DFT results

As measured, HfGeTe (P4/nmm) has a density of 9.88 g/cm³ (tetragonal, X-ray density). With r²SCAN, we obtain for HfGeTe (space group P4/nmm, no. 129) a mass density of 8.83 g cm⁻³, an energy relative to competing phases of -23 meV/atom, an atomisation energy per atom of 4.93 eV per atom and a Fermi-level density of states of 0.20 per eV per atom.